DFT results

1. amorphous HfO2 with 0.8 oxygen atoms per nm² of its clean surface exchanged for bromine at 2 Br per O, periodic surface cell, 1.20 nm² in area: HSE06//r2SCAN+rVV10 (remark: one patch of a glass that a learned potential made) modification-induced vacuum level shift, measured against the potential deep inside the slab 0.54 eV